Computed values

| Formula | Symmetry | System | Functional | Remark | Substitution energy E_sub [eV] |
|---|---|---|---|---|---|
| orthorhombic potassium silver carbonate (KAgCO3) | Ibca, no. 73 | substitutional Si on the C site, 1 of 4 replaced | HSE06 | - | -1.9 |
| orthorhombic ordered In0.4Ga0.6Sb | F222, no. 22 | substitutional Hg on the Ga site (site 2 of 2), 1 of 9 replaced | r2SCAN | - | 0.9 |
| tetragonal Zr4NbAu3 | P4/mmm, no. 123 | substitutional W on the Nb site, 1 of 4 replaced | vdW-DF2 | doubtful: it includes the strain energy of another functional's geometry | 0.0 |
| cubic AlB3N4 | P-43m, no. 215 | substitutional Si on the B site, 1 of 12 replaced | HSE06 | doubtful: it includes the strain energy of another functional's geometry | 3.0 |
| L21 MnCo2Ge | - | substitutional Pd on the Ge site, 1 of 8 replaced | AM05 | doubtful: it includes the strain energy of another functional's geometry | 1.6 |
| tetragonal HfRhNiZn | I-4m2, no. 119 | substitutional Zr on the Hf site, 1 of 8 replaced | MACE-MPA-0 (machine-learned potential) | - | 0.2 |
| trigonal InGa2AlP4 | P3m1, no. 156 | substitutional Sn on the In site, 1 of 4 replaced | PBEsol | - | 1.0 |
| tetragonal Rh2PtAl | I-4m2, no. 119 | substitutional In on the Al site, 1 of 8 replaced | BEEF-vdW | doubtful: it includes the strain energy of another functional's geometry | 1.3 |
| NaCl-type gallium telluride | - | substitutional Si on the Ga site, 1 of 27 replaced | PET-MAD-S 1.6 (machine-learned potential) | - | 0.9 |
| tetragonal CrFeRh14 | P4/mmm, no. 123 | substitutional Cu on the Rh site (site 2 of 5), 1 of 28 replaced | r2SCAN | - | 0.0 |
| Ta3Ir | Pm-3n | Hf substituting for Ta, 1 in 24 | mBEEF | doubtful: it includes the strain energy of another functional's geometry | 0.0 |
| orthorhombic CoPdNi6 | Cmmm, no. 65 | substitutional Au on the Ni site (site 3 of 3), 1 of 24 replaced | SevenNet-0 (machine-learned potential) | - | 0.5 |
| trigonal SrPt2B | P3212, no. 153 | substitutional Cl on the B site, 1 of 9 replaced | PET-OMAD-S (machine-learned potential) | - | 0.9 |
| atokite (Pd3Sn) | - | substitutional W on the Sn site, 1 of 8 replaced | PET-OMat-S (machine-learned potential) | - | 2.0 |
| trigonal ThIrAl | P31m, no. 157 | substitutional Ni on the Ir site (next to 3 Al and 6 Th), 1 of 9 replaced | HSE06 | - | 1.3 |
| tetragonal ZrPd6In | P4/mmm, no. 123 | substitutional Hf on the Zr site, 1 of 4 replaced | MACE-MPA-0 (machine-learned potential) | - | -0.2 |